Compound, Space group, Theory, Real permittivity ε′ at 633 nm, ε2 at 633 nm
Ta2NbAu, Cmmm, DFT-r2SCAN, -12, 23
Y3Rh9Sn3As2, "P-62m, hexagonal", DFT-r2SCAN, 0.60, 18
Ni6Si2P, "P-62m, hexagonal", DFT-r2SCAN, -3.7, 26
Ca2TaIr3, P63/mmc, DFT-r2SCAN, 1.8, 25
ordered YAu2In0.5Ga1.5, "P-4m2, tetragonal", DFT-r2SCAN, -5.6, 14
Sn2SbTe4, "Cmmm, orthorhombic", r2SCAN+rVV10, 11, 36
Fe2PtGe, P4/mmm, DFT-r2SCAN, -2.9, 15
Sr2PtAu, "Amm2, orthorhombic", DFT-r2SCAN, 3.9, 12
La8Sb3Te4S, "R-3m, rhombohedral", r2SCAN+rVV10, 6.5, 4.1
Ti4TaGe3, "I4/mcm, tetragonal", DFT-r2SCAN, 5.7, 18
Sr3Cu4Al4, "I-43m, cubic", DFT-r2SCAN, -5.8, 20
GdNi, Cmcm, DFT-r2SCAN, -2.7, 21
Ga3Ge, "I4/mmm, tetragonal", DFT-r2SCAN, -51, 37
Tb5Ge3C, P63/mcm, DFT-r2SCAN, 7.1, 13
Mg3Pd2Cu, "Cmmm, orthorhombic", DFT-r2SCAN, -11, 5.3
LaIrAl2, R-3m, DFT-r2SCAN, -2.3, 11
HfTiC, C2/m, DFT-r2SCAN, -0.32, 15
Sr2Pt3Ge, "R-3m, rhombohedral", DFT-r2SCAN, -8.4, 14
SiSe, "C2, monoclinic", r2SCAN+rVV10, 7.5, 1.0
NbRhAs, Pnma, DFT-r2SCAN, 8.4, 26
Ta2Pd9Te, P4/mmm, DFT-r2SCAN, 6.5, 31
TiPd14Sn, "P4/mmm, tetragonal", DFT-r2SCAN, -13, 25
Zr7Ru3, "P6_3mc, hexagonal", DFT-r2SCAN, 0.00, 31
Y2BiO2, "I4/mmm, tetragonal", DFT-r2SCAN, 0.38, 0.43